Computed values

Crystal & System & Theory & Remark & Infrared band strength per cell for out-of-plane polarisation [km/mol] \\
\hline
clean Si(001)-(2×1) surface & band of the antisymmetric Ge-H stretch of GeH2 bonded to Ge (one mode per cell) at the reacting site after the step Ge2H6(g) → Ge2H5* + H* (at neighbouring atoms of two dimers in one row (bare Si and bare Si)), 2.4 nm² cell & DFT-PBEsol & not checked against measurements; the product may have lower forms & 0.7 \\